| Crystal | Symmetry | Functional | Calculated widest band gap in the vicinity of the Fermi level [eV] | Calculated electronic gap between occupied and empty levels [eV] |
|---|---|---|---|---|
| ordered MoS$_{0.5}$Se$_{1.5}$ | P$\bar{6}$m2 | r²SCAN+D3(BJ) | 0.436 | 0.436 |